crystal, space group, system, functional, remark, work function Φ [eV]
trigonal Zr3RuRh2 (10-10), No. 164, 8.0 Å film, DFT-LDA, -, 3.91
tetragonal Ba5Zn4Ga (101), No. 123, 11.7 Å film, HISS, -, 2.77
Fe2Co3Ni2, -, "(100) thin film, about 8 Å thick (on the ordered crystal's own axes), with Cu for the outermost Fe", DFT (PBEsol), -, 4.59
tetragonal YScGa (100), No. 129, 12.7 Å film, SOGGA, -, 3.00
tetragonal ScZr4Co5 (101), No. 123, 9.2 Å film, DFT (r2SCAN), -, 3.66
V2GaC, P63/mmc, "(10-10) surface, 10.0 Å film", HISS, -, 3.80
MoCo2, -, "(001) film, about 8 Å thick ({0001} on the underlying hexagonal axes), with Al for the outermost Co", HISS, doubtful, 4.53
HfTiCu, I4mm, "(110) surface, 10.7 Å film", AM05, -, 3.32